{"compound": "theta-alumina", "system": "Si–Si complex (Si_{Al}–Si_{Al}), charge 0, Cs symmetry, atom: the other of the defect's two Si, with 4 O and 1 Si as neighbours", "method": "r2SCAN meta-GGA", "ωE (stiffest axis, all other atoms clamped) [cm⁻¹]": 558, "Einstein wavenumber along the intermediate principal axis (all other atoms fixed) [cm⁻¹]": 527, "ν̃_E (softest axis, all other atoms fixed) [cm⁻¹]": 448}